Q: What does PBEsol give for Mg2Pb2Se3Te (space group P1) (remark: doubtful: it relaxed to a cell whose proportions differ from the given one's by over 8%)?
A: The transverse speed of sound in a polycrystal is 1.789 km/s and the elastic Debye temperature is 199.7 K.

Task: estimate the PBEsol result for tetragonal Mn3CoNi4Al8 (space group I4/mmm).
Answer: transverse speed of sound in a polycrystal 3.554 km/s and elastic Debye temperature 517.6 K

Q: What does SevenNet-l3i5 (machine-learned potential) give for monoclinic Zr4SiGe7 (space group Cm)?
A: The transverse speed of sound in a polycrystal is 2.702 km/s and the elastic Debye temperature is 340.7 K.

Q: What does PBEsol give for monoclinic Mg2Cd2HgSeTe4 (space group Cm)?
A: The transverse speed of sound in a polycrystal is 1.555 km/s, the elastic Debye temperature is 163.0 K and the hole mass (harmonic mean over directions) is 0.200 m_e.

Q: What does PBEsol give for Ta2Ti5WMo4 (space group I4/mmm)?
A: The transverse speed of sound in a polycrystal is 2.154 km/s and the elastic Debye temperature is 288.2 K.

Task: estimate the PET-OMat-S (machine-learned potential) result for orthorhombic Mo8IrRuPt4Ni2 (space group Imm2).
Answer: transverse speed of sound in a polycrystal 2.606 km/s and elastic Debye temperature 354.6 K

Task: estimate the PET-MAD-S 1.6 (machine-learned potential) result for monoclinic Pb4Sn4S2Te5Se (space group P2/m).
Answer: transverse speed of sound in a polycrystal 1.801 km/s and elastic Debye temperature 190.0 K

Q: What does PET-OMat-S (machine-learned potential) give for Pb2Cd2Sn4Te7S (space group Cm)?
A: The transverse speed of sound in a polycrystal is 1.359 km/s and the elastic Debye temperature is 141.0 K.

Q: What does PBEsol give for tetragonal Fe4Rh5Cu (space group P4/mmm)?
A: The transverse speed of sound in a polycrystal is 2.919 km/s and the elastic Debye temperature is 414.5 K.

Task: estimate the MACE-MPA-0 (machine-learned potential) result for Cu4In2SnSb (space group Pm).
Answer: transverse speed of sound in a polycrystal 1.402 km/s and elastic Debye temperature 178.0 K

Q: What does PET-OMAD-S (machine-learned potential) give for monoclinic Pt4Te3Se5 (space group Pm)?
A: The transverse speed of sound in a polycrystal is 1.704 km/s and the elastic Debye temperature is 204.5 K.

Q: What does PET-OMat-S (machine-learned potential) give for MnPd2Pt2Zn3 (space group Pmmm)?
A: The transverse speed of sound in a polycrystal is 2.158 km/s and the elastic Debye temperature is 294.5 K.